Computed values

crystal, symmetry, case, functional, remark, result, experimental value
LiNi4Sb2, R-3m, -, r²SCAN, -, formation energy per atom -0.21 eV per atom, -
Ti₃IrPt₂Si₃, "P3m1, #156", -, r²SCAN+rVV10, doubtful: it includes the strain energy of another functional's geometry, formation energy per atom -0.63 eV per atom, -
Pb₂Cd₃SnS₆, "P3m1, #156", -, GGA-PBEsol, -, formation energy per atom -0.52 eV per atom, -
Fe₄AlSi₃, "P4/mmm, #123", -0.8% biaxial strain in the (100) plane, GGA-PBEsol, -, cell volume per atom 10.3 Å3/atom, -
TaNiPt, "C2/m, #12", +2% biaxial strain in the (001) plane, GGA-PBEsol, -, cell volume per atom 14.8 Å3/atom, -
Ca₃Ga₃Sn₂VO₁₄, "P321, #150", -, HSE, -, calculated E_gap 3.21 eV, -
ordered Zr₀.₇₅Ti₀.₂₅O₂, "P4̄3m, #215", +2.4% biaxial strain in the (001) plane, HSE, -, density ρ 5.573 g/cm³; mean nearest-neighbour (NN) spacing 1.992 Å; shortest Zr–neighbor distance in the first coordination shell 2.067 Å; maximum first-shell bond length around zirconium 2.429 Å; out-of-plane strain normal to (001) -1.586 %, -
beta-NbPt₃, -, -2.4% biaxial strain in the (010) plane, r²SCAN, -, "near-Fermi-level density of states (DOS, window half-width ≈ 0.4 eV) 0.465 states/eV per atom; ΔE vs. the undeformed cell 28.37 meV/atom; direction-averaged in-plane stress σ_ip (positive for tension) -11.99 GPa", -
HfNbSnS6, P-31m, -, r²SCAN+D3(BJ), -, cell volume per atom 21.5 Å3/atom, -
SrAu₅Zn, "I4̄m2, #119", at 10 GPa, r²SCAN, -, change in cell volume -7.492 %, -
CaSbO₃, "R3̄, #148", +1.5% shear strain between [11-20] and [0001], SevenNet-l3i5 (machine-learned potential), -, ΔE vs. the undeformed cell 0.518 meV/atom; shear stress 0.784 GPa, -
Mn₄C₃O, "R3̄m, #166", -, MACE-MPA-0 (machine-learned potential), without LO-TO splitting, highest optical phonon frequency at Γ 499 cm^-1, -
Cu₆Si₂O₇, "C2/m, #12", -, HSE, -, m_e* 0.81 m_e, -
Ti₂Co₃Al, "P4/mmm, #123", -0.75% biaxial strain in the (001) plane, PBEsol+DMFT, -, calculated E_gap 0.00 eV, -
Y2Zn2Cu, C2/m, -, PET-OMat-S (machine-learned potential), -, bulk elastic modulus 65 GPa, -
Cu₂FeAl, "Fm3̄m, #225", -, PET-OMat-S (machine-learned potential), not the ground state, shear modulus (VRH average) 27.89 GPa; Young's modulus (Voigt–Reuss–Hill average) 77.77 GPa; elastic constant C11 123.4 GPa; elastic constant C12 121.8 GPa; elastic constant C44 89.02 GPa; polycrystalline Poisson's ratio ν (Hill average) 0.394, -
Mg₂GaBiO₆, "R3, #146", -, HSE, -, cell volume per atom 10.9 Å3/atom, -
La₂Ir₄GaGe₃, "P4̄m2, #115", -, SevenNet-0 (machine-learned potential), -, cell volume per atom 19.1 Å3/atom, -
K3AlF6, Fm-3m, -1% biaxial strain in the (001) plane, HSE, -, calculated E_gap 8.65 eV, -
ordered SnS₀.₅Se₁.₅, "Pmn2₁, #31", -, DFT-LDA, -, calculated E_gap 0.46 eV, -
TaTi₂W₃Al₂, "C2, #5", -, PET-OMat-S (machine-learned potential), -, wavenumber of the lowest-lying optical phonon at the Brillouin zone centre (negative if imaginary) 69.53 cm^-1, -
Pd6AuCu2Sn3, Pmmm, -2.25% biaxial strain in the (010) plane, BEEF-vdW, -, cell volume per atom 16.5 Å3/atom, -
LuPd5Al2, I4/mmm, on the lattice of NpPd5Al2, r²SCAN, -, "near-Fermi-level density of states (DOS, window half-width ≈ 0.2 eV) 0.271 states/eV per atom", -
Sn5C4O, Immm, +3% biaxial strain in the (001) plane, r²SCAN-L, -, "near-Fermi-level density of states (DOS, window half-width ≈ 0.2 eV) 0.168 states/eV per atom", -
ZrIrSn, "P6̄2m, #189", -, r²SCAN+SOC, -, "near-Fermi-level density of states (DOS, window half-width ≈ 0.2 eV) 0.194 states/eV per atom", -
La2InTe, R-3m, -, r²SCAN, -, cell volume per atom 35.1 Å3/atom, -
MgTiAg₄, "Cmmm, #65", -0.75% uniaxial strain along [100], r²SCAN, -, unit cell dimension a 4.770 Å; b 8.887 Å; c 4.823 Å; density ρ 8.181 g/cm³; mean nearest-neighbour (NN) spacing 2.796 Å; shortest Ag–neighbor distance in the first coordination shell 2.790 Å, -
GeSc₄Se₇, "P3̄m1, #164", +1.5% uniaxial strain along [11-20], r²SCAN+rVV10, -, calculated E_gap 1.21 eV, -
lithium niobite, "P6₃/mmc, #194", -, HSE, -, unit cell dimension a 2.889 Å; c 10.41 Å; density ρ 5.817 g/cm³; mean nearest-neighbour (NN) spacing 2.113 Å; shortest Nb–neighbor distance in the first coordination shell 2.121 Å; maximum first-shell bond length around niobium 2.121 Å, "a = 2.906, c = 10.447 Å (hexagonal, X-ray powder diffraction)"
Ti₃Ag₃Au, "Cmmm, #65", "-2.4% biaxial strain in the (010) plane, other dimensions held", GGA-PBEsol, -, total magnetic moment per atom 0.07 Bohr magnetons per atom, -
C₆H₄BrNO₃, "P2₁/c, #14", -, optB88-vdW, doubtful, m_e* 2.99 m_e, -
Mg₄Sn₃S₇, "Imm2, #44", at 2 GPa, HSE, -, calculated E_g (direct) 1.044 eV, -